Simulation summary

Q: What does DFT-r2SCAN give for the Bi₃Te₂Se₂ (110) surface in C2/m (t_film = 8.3 Å)?
A: The CBM depth below vacuum is 4.19 eV.

Task: estimate the PBEsol+D3 result for the Cd₂Zn₃Se₂Te₃ (010) surface in Cm (t_film = 6.4 Å).
Answer: CBM depth below vacuum 3.51 eV

Q: What does DFT-PBEsol give for a (001) film of Pb2RuBiO6 (about 8 Å thick (on the ordered crystal's own axes), with Ba for the outermost Pb)?
A: The CBM depth below vacuum is 2.37 eV.

Q: What does r2SCAN+rVV10 give for a two-dimensional crystal of CdI2-type silicon disulfide (1L)?
A: The CBM depth below vacuum is 5.00 eV.

Task: estimate the HSEsol result for the Al₄AsSb₃ (112̄0) surface in P3m1 (t_film = 6.4 Å).
Answer: CBM depth below vacuum 4.37 eV

Task: estimate the HISS result for the tetragonal scheelite BVO (101) surface in I4₁/a (t_film = 4.7 Å).
Answer: CBM depth below vacuum 2.93 eV

Q: What does DFT-HSE06 give for the TeSe (001) surface in P2₁2₁2₁ (t_film = 16.8 Å) (remark: doubtful: this k-mesh is coarse for a metal)?
A: The CBM depth below vacuum is 3.99 eV.

Task: estimate the DFT-PBEsol result for the KVSe₂ (112̄0) surface in P6₃/mmc (t_film = 6.9 Å) (remark: doubtful: the cells may differ in a second way, such as a distortion that only some of them made, so their differences needn't come from the stated change).
Answer: CBM depth below vacuum 2.79 eV